Task: estimate the RPBE ΔSCF on r²SCAN+rVV10 geometries result for a surface Mo atom (bonded to 10 Mo, and to Cl of the adsorbate; 0.1 Å above the adsorbate-free surface's top heavy atom) beside intact adsorbed HCl on clean Mo(110) (coverage 0.89 per nm²) (remark: at best metastable, as a reacted form is lower).
Answer: core-level Mo 3d5/2 binding energy (from the Fermi level, calibrated to one measured line) 227.75 eV and core-level Mo 3d5/2 binding-energy shift (relative to the substrate's own line) -0.15 eV